a-In-Zn-O (cation ratio In:Zn = 5:1), O atom (of a hydroxyl; neighbours Zn at 1.97 Å (which has 3 O), In at 2.13 Å (6 O), In at 2.36 Å (6 O); H at 1.048 Å; 1.05 Å from the defect) at interstitial H (charge -1; as a hydroxyl; nearest metals Zn at 2.4 Å, In at 2.6 Å, In at 2.6 Å, In at 2.7 Å and In at 2.9 Å) by DFT-r2SCAN (remark: not checked against measurements; a learned potential made the glass; metals trap two of the electrons, and in HSE06 such forms are almost never as stable as charge +1; includes a lasting rearrangement of the glass; without the cell's charged background, about 0.2 eV higher per unit of positive charge; with the core hole its sign may differ) → initial-state O 1s binding-energy shift (relative to its element's mean in the defect-free film) -0.11 eV, initial-state O 1s binding-energy shift (relative to the same atom without the defect) 0.19 eV